Calculated properties

* methylated amorphous SiO2 (a model of SiOCH), with 2.8 Si-CH3 and 1.4 OH per nm², carrying the product of O-H* + Ru(EtCp)(dmpd) → O-Ru(EtCp)* + Hdmpd, reaction Ru(EtCp)* + H2 → RuH* + EtCpH, 1.45 nm² cell, gas at 10 Pa: transition-state theory on optB88-vdW//r2SCAN+rVV10 (remark: not checked against measurements; from a constrained structure, not a true saddle; one patch of a glass that a learned potential made; the precursor's own reaction is doubtful; the slab may have a lower form; with estimated vibrations) log10 k_fwd (k_fwd in s⁻¹, adsorbed reactant) at 250 °C 5.8
* amorphous Al₂O₃ surface with an OH density of 7.2 nm⁻², reaction MoCl5 → MoCl4* + Cl* at a full inhibitor layer of 1,3-diisopropylimidazol-2-ylidene (bound by IiPr → IiPr*; 0.9 per nm²), 1.11 nm² periodic slab, gas held at 10 Pa: transition-state theory on optB88-vdW//r2SCAN+rVV10 (remark: not checked against measurements; from a constrained structure, not a true saddle; one patch of a glass that a learned potential made; the slab has a lower form; with estimated vibrations) log10 k_fwd (k_fwd in s⁻¹, adsorbed reactant) at 400 °C 3.8
* pristine (100) surface of TiN, reaction SiMe3(NHSiMe3) → hmds* + H* (by N-H scission, with the H going to the surface's N; SiMe3(NHSiMe3) = hexamethyldisilazane), 1.16 nm² periodic slab, gas held at 10 Pa: transition-state theory on optB88-vdW//r2SCAN+rVV10 (remark: r2SCAN+rVV10 missed its lab check on sticking probabilities; with estimated vibrations) log10 k_fwd (k_fwd in s⁻¹, adsorbed reactant) at 250 °C 2.9
* amorphous HfO₂ surface with an OH density of 6.7 nm⁻², reaction O-H* + Hf(MeCp)2Me(OMe) → O-Hf(MeCp)2(OMe)* + CH4 (Hf(MeCp)2Me(OMe) = methoxo(methyl)bis(methylcyclopentadienyl)hafnium) at a full inhibitor layer of bis(dimethylamino)dimethylsilane (bound by SiMe2(NMe2)2 + H* → SiC4H12N* + C2H7N; 1.7 per nm²), less one molecule per cell,, 1.19 nm² periodic slab, gas held at 10 Pa: transition-state theory on rev-vdW-DF2//r2SCAN+rVV10 (remark: not checked against measurements; a spectator ligand has slipped on or left its metal; one patch of a glass that a learned potential made; with estimated vibrations) log10 k_fwd (k_fwd in s⁻¹, adsorbed reactant) at 250 °C -6.0
* bare Ru(0001), reaction RuO4 → RuO3* + O* at a full inhibitor layer of HCOOH (bound by HCOOH → CHO2* + ½ H2; 7.6 per nm²), 1.57 nm² cell, gas at 10 Pa: transition-state theory on optB88-vdW//r2SCAN+rVV10 (remark: not checked against measurements; from a constrained structure, not a true saddle; other bonds change too; the top may be a constrained point on the way into the layer; with estimated vibrations) log10 k_fwd (k_fwd in s⁻¹, adsorbed reactant) at 250 °C 0.5
* bare W(110), reaction [S]* + AlMe3 → Me* + [S]AlMe2* (AlMe3 = trimethylaluminium) at a full inhibitor layer of butanethiol (bound by BuSH → C4H9* + S* + ½ H2; 2.7 per nm²), 1.48 nm² cell, gas at 10 Pa: transition-state theory on rev-vdW-DF2//r2SCAN+rVV10 (remark: not checked against measurements; with estimated vibrations) log10 k_fwd (k_fwd in s⁻¹, adsorbed reactant) at 250 °C 1.8
* β-Si₃N₄(0001) with surface group densities of 6.0 nm⁻² (OH) and 6.0 nm⁻² (NH), reaction O-[C4H12NSi]* + HfCl4 → O-HfCl3* + [C4H12NSi]Cl at a full inhibitor layer of bis(dimethylamino)dimethylsilane (bound by SiMe2(NMe2)2 + H* → SiC4H12N* + C2H7N; 2.0 per nm²), 1.50 nm² periodic slab, gas held at 10 Pa: transition-state theory on HSE06-D3(BJ)//r2SCAN+rVV10 (remark: not checked against measurements; the slab has a lower form; with estimated vibrations) log10 k_fwd (k_fwd in s⁻¹, adsorbed reactant) at 250 °C -9.5
* Si(100)-(2×1) with two H per dimer, one on each dimer atom, reaction Si-H* + Ru(EtCp)(dmpd) → Si-Ru(dmpd)* + EtCpH (with further changes of bonds; Ru(EtCp)(dmpd) = (2,4-dimethylpentadienyl)(ethylcyclopentadienyl)ruthenium), 1.18 nm² periodic slab, gas held at 10 Pa: transition-state theory on rev-vdW-DF2//r2SCAN+rVV10 (remark: this method missed its lab check on sticking probabilities; a lower path may exist; crowded by its periodic images; the saddle covers only part of the step; with estimated vibrations) log10 k_fwd (k_fwd in s⁻¹, adsorbed reactant) at 250 °C -1.5